{"formula": "K2Ca2AsSb", "sg": "P4mm", "xc": "PBEsol", "bulk elastic modulus [GPa]": 21}
{"formula": "WVN2", "sg": "Pmma", "xc": "PET-OMat-S (machine-learned potential)", "bulk elastic modulus [GPa]": 339}
{"formula": "CoNiGeSi", "sg": "P2_1/m", "xc": "PET-OMat-S (machine-learned potential)", "bulk elastic modulus [GPa]": 155}
{"formula": "AgAl3", "sg": "Pm-3m", "xc": "EAM (force field)", "bulk elastic modulus [GPa]": 96}
{"formula": "Hf3VO8", "sg": "C2/m", "xc": "SevenNet-l3i5 (machine-learned potential)", "bulk elastic modulus [GPa]": 212}
{"formula": "alpha-aluminum", "experiment": "bulk modulus 72.2 GPa (fcc, 298 K)", "xc": "PBEsol", "bulk elastic modulus [GPa]": 91}
{"formula": "Co2Pt3Si10", "sg": "I4/mmm", "xc": "SevenNet-l3i5 (machine-learned potential)", "bulk elastic modulus [GPa]": 151}
{"formula": "Sr2ZrNbO6", "sg": "P4/mmm", "xc": "PBE", "bulk elastic modulus [GPa]": 162}